When ZnO:Mn (P63mc, [Mn] = 1.2×10²¹ cm⁻³, 2.78% of Zn sites) (neutral dopants in a periodic supercell, undoped r2SCAN lattice parameters, without SOC) is calculated with HSE06 on r²SCAN geometries (remark: not checked against measurements; the valence band edge is ill-defined), the theoretical mean energy of the majority-spin Mn d level in the gap above the valence band edge is 0.56 eV, the theoretical Ed,min − EV for the majority-spin Mn d level in the gap is 0.45 eV, the theoretical majority-spin Mn d gap-level top, E − E_VBM is 0.67 eV, the filling of the majority-spin Mn d level in the gap is 100 % and the share on Mn of the majority-spin Mn d level in the gap is 57 %.